First-principles data

Compound; System; Theory; Remark; Result
amorphous indium gallium oxide with an atomic In:Ga ratio of 1:5; "Ga atom (bonded to 4 O; 3.05 Å from the defect) at an O vacancy (charge 0; the missing O was bonded to 4 Ga; nearest metals Ga at 1.9 Å, Ga at 1.9 Å, Ga at 2.4 Å, Ga at 2.8 Å and Ga at 3.1 Å)"; r2SCAN; "such values missed their lab check; a learned potential made the glass; includes a lasting rearrangement of the glass"; "gallium-71 quadrupolar coupling C_Q 16.2 MHz; EFG asymmetry parameter η 0.38"
amorphous gallium zinc oxide with an atomic Ga:Zn ratio of 5:1; "Ga atom (bonded to 4 O; 3.12 Å from the defect) at an O vacancy with one H 2.1 Å away (charge -1; as H on metal; the missing O was bonded to 3 Ga; the metals nearest to the vacant site are Ga at 1.5 Å, Ga at 1.6 Å, Ga at 2.1 Å, Ga at 3.2 Å and Zn at 3.3 Å)"; HSE06 on r2SCAN geometries; "such values missed their lab check; a learned potential made the glass; metals trap two of the electrons"; gallium-71 quadrupolar coupling C_Q 25.1 MHz